compound	symmetry	functional	incompressibility [GPa]	expt.
orthorhombic BiGa2OF7	Imm2	DFT (r2SCAN)	68	-
α-B2O3	-	DFT (r2SCAN)	52	B2O3 (amorphous): bulk modulus = 12.1 GPa (293 K)
tetragonal LaRhIrSi2	I-4m2	DFT (r2SCAN)	143	-
tetragonal LaNi2	I41/amd	DFT (r2SCAN)	92	-
monoclinic Y2GaSi	P21/m	DFT (r2SCAN)	82	-
Ti2FeNiRh2Al2	P-4m2	DFT (r2SCAN)	185	-
tetragonal Ca2AuGa3Al4	P-4m2	DFT (r2SCAN)	70	-
orthorhombic MoRh2Al8	Immm	DFT (r2SCAN)	148	-
monoclinic Sr2AuP2	C2/m	r2SCAN+rVV10	63	-
rhombohedral Sc2NiRu3	R-3m	DFT (r2SCAN)	192	-
monoclinic Ag2HgGeS4	Pc	DFT (r2SCAN)	57	-
tetragonal MgNb3Ru4	I4/mmm	DFT (r2SCAN)	228	-
hexagonal SiP2O7	P63/m	DFT (r2SCAN)	95	-
monoclinic Ba3In3Al	C2/m	DFT (r2SCAN)	27	-
tetragonal Sr2AuGa3Al4	P-4m2	DFT (r2SCAN)	65	-
C14H12CuN4O4	P21/c	r2SCAN+rVV10	20	-
orthorhombic CaLu2O4	Pnma	DFT (r2SCAN)	127	-
La3Ni2Ge4	C2/m	DFT (r2SCAN)	86	-
C10H14Br2ClN	P-1	r2SCAN+rVV10	12	-
tetragonal Rh2ZnIn	P4/mmm	DFT (r2SCAN)	184	-
tetragonal PdZnAl	I4mm	DFT (r2SCAN)	141	-
ErCd2	P6/mmm	DFT (r2SCAN)	64	-
tetragonal LaRh2GeSi	I4mm	DFT (r2SCAN)	127	-
BiSn2Te3	Immm	r2SCAN+rVV10	48	-
tetragonal Mn3FeIr12	P4/mmm	DFT (r2SCAN)	291	-
orthorhombic Nb3B3C	Cmcm	DFT (r2SCAN)	287	-
half-Heusler NdPdBi	-	r2SCAN+rVV10	86	-
monoclinic Ga4SiO8	C2/m	DFT (r2SCAN)	186	-
monoclinic RbBiSiS4	P21/c	r2SCAN+rVV10	24	-
ZnIn4Ga5	C2	DFT (r2SCAN)	50	-
tetragonal Mg5Zn	P4/mmm	DFT (r2SCAN)	43	-
tetragonal PtCu4Au3	I4/mmm	DFT (r2SCAN)	172	-